Simulation summary

With HSE06-D3(BJ)//r²SCAN+rVV10, we obtain for the reaction GeH3* → GeH2* + H* (decomposition of an adsorbed fragment; the group's H moves to a surface Ge atom that is three or more bonds from its site, and its Ge atom bonds to a surface Ge atom that is two bonds from its site) at the two atoms of one dimer (Ge-GeH3 and Ge-H) on otherwise adsorbate-free Si(001)-(2×1) capped by one monolayer of Ge (2.36 nm² cell) (remark: not checked against measurements) a reaction energy (to the product, at the best site found) of -0.46 eV.
Calculations on the reaction Si-C + H2 → Si-H + H-C of one molecule with one Si-C bond in hydrogenated amorphous SiCN with 39 atomic percent hydrogen (simulated as Si₃₆N₂₂C₂₈H₅₄) (at one 1.89 Å bond picked for a low product, with the attacked Si bonded to 1 H, 1 N and 2 C, and the leaving C to 1 H and 3 Si at angles of 90°, 110° and 146° to the bond) with r²SCAN+rVV10 (remark: this method missed its lab check on reaction energies; the glass is a bond-switching model) yield a reaction energy (from the free gas and the empty glass, negative if favourable) of -1.13 eV.
With RPBE//rev-vdW-DF2, we obtain for the loss of one H atom from adsorbed CH₂C(CH)CH₂ to the Ru(101̄5) surface, leaving CH₂C(C)CH₂* and H* (remark: not checked against measurements) a reaction energy (each species adsorbed separately) of -0.77 eV.
With optB88-vdW//rev-vdW-DF2, we obtain for scission of surface-bound Al(CH₃)₂Cl₂ into surface-bound Al(CH₃)Cl₂ and CH₃ on the Al/Co termination of CoAl(110) (remark: this method puts whole depositions too far uphill; a bond is so stretched that an adsorbate may be little more than its pieces; a pose with a barely broken bond is lower) a reaction energy (each species adsorbed separately) of -0.07 eV.
Calculations on the reaction O-[C4H12NSi]* + Ru(EtCp)2 → O-Ru(EtCp)* + [C4H12NSi]EtCp (Ru(EtCp)2 = bis(ethylcyclopentadienyl)ruthenium) at a full inhibitor layer of bis(dimethylamino)dimethylsilane (bound by SiMe2(NMe2)2 + H* → SiC4H12N* + C2H7N; 2.1 per nm²), less one molecule per cell, on amorphous SiO₂ with 4.1 OH/nm² (1.45 nm² cell) with HSE06-D3(BJ)//r²SCAN+rVV10 (remark: not checked against measurements; one patch of a glass that a learned potential made; the reference layer relaxed to a lower form; the slab has a lower form) yield a reaction energy (from the separated reactants to the adsorbed products) of 2.60 eV and a reaction energy (from the separated reactants to the separated products) of 3.59 eV.
Calculations on Br* + NH₃* → HBr* + NH₂* on Si-terminated C54-structured TiSi₂(111) with rev-vdW-DF2 (remark: not checked against measurements) yield a reaction energy (each species adsorbed separately) of 0.84 eV.
With rev-vdW-DF2//r²SCAN+rVV10, we obtain for the reaction MeSH → SMe* + H* (by S-H scission, with the H going to the surface's N; MeSH = methanethiol) on bare TiN(100) surface (1.16 nm² cell) (remark: not checked against measurements) a reaction energy (from the separated reactants to the adsorbed products) of -0.60 eV.
With rev-vdW-DF2, we obtain for Al(N(CH₃)₂)3* decomposition to Al(N(CH₃)₂)2* and N(CH₃)₂* on the Al/Ir-terminated (110) surface of IrAl (remark: this method puts whole depositions too far uphill) a reaction energy (each species adsorbed separately) of -0.18 eV.
Calculations on the reaction Ru(EtCp)2 → C14H17Ru* + H* (by C-H scission, and then H2O leaves to the gas; Ru(EtCp)2 = bis(ethylcyclopentadienyl)ruthenium) at a full inhibitor layer of aniline (bound by aniline + OH* → C6H6N* + H2O; 3.6 per nm²), less one molecule per cell, on model of the native oxide film on cobalt, wurtzite CoO(0001) with bridging OH at a surface density of 5.7 nm⁻² (1.40 nm² cell) with r²SCAN+rVV10 (remark: not checked against measurements; other bonds change too; the reference layer relaxed to a lower form) yield a reaction energy (from the separated reactants to the adsorbed products) of 0.60 eV and a reaction energy (from the separated reactants to the separated products) of 1.99 eV.
Calculations on the reaction MeSO3H → CH3O3S* + H* (by C-H scission; MeSO3H = methanesulfonic acid) on bare W(110) (1.13 nm² cell) with r²SCAN+rVV10 (remark: not checked against measurements) yield a reaction energy (from the separated reactants to the adsorbed products, with the surface annealed) of -2.25 eV.
With r²SCAN+rVV10//rev-vdW-DF2, we obtain for Al(CH₃CH(CH₂)CH₃)_ads → Al_ads + CH₃CH(CH₂)CH₃_ads on RuAl(100) (Al termination) (remark: this method puts whole depositions too far uphill) a reaction energy (each species adsorbed separately) of -0.08 eV.
Calculations on the etch step (*Ge)2SiF2 + F(g) → (*Ge)SiF3 + *Ge• (F• breaking the Si-Ge back bond, from the Si side; once the site has reacted with 1 F2; Ge in place of three of the site's Si neighbours) on (2×1)-reconstructed Si(100) carrying one F on every dimer atom (1.18 nm² cell) with r²SCAN+rVV10 (remark: not checked against measurements; the path was followed in a higher electronic state) yield a reaction energy (from the separated reactants to the product) of -4.20 eV.
With optB88-vdW//rev-vdW-DF2, we obtain for the loss of one H atom from adsorbed CH₃CH₂CH₂CH to the Rh(211) surface, leaving CH₃CH₂CH₂C* and H* (remark: not checked against measurements) a reaction energy (each species adsorbed separately) of -0.39 eV.
Calculations on the reaction CoCp(CO)2* → Co(cyclo[CCHCHCHCH])(CO)2* + H* on Co/Si-terminated CoSi(100) with rev-vdW-DF2 (remark: this method puts whole depositions too far uphill) yield a reaction energy (each species adsorbed separately) of -0.24 eV.
Calculations on the reaction Ge-H* + SiH3Me → Ge-SiH2Me* + H2 (SiH3Me = methylsilane) on Ge(100)-(2×1), with one H on each dimer atom (1.28 nm² cell) with rev-vdW-DF2//r²SCAN+rVV10 (remark: not checked against measurements; other bonds change too) yield a reaction energy (from the separated reactants to the adsorbed products) of -0.43 eV, a reaction energy (from the separated reactants to the separated products) of -0.38 eV and a desorption energy of the gaseous product of 0.04 eV.
With rev-vdW-DF2, we obtain for CH₂NH₂(ads) → CH₂NH(ads) + H(ads) on tetragonal MoSi₂(110) (Mo/Si termination) (remark: not checked against measurements) a reaction energy (each species adsorbed separately) of -0.40 eV.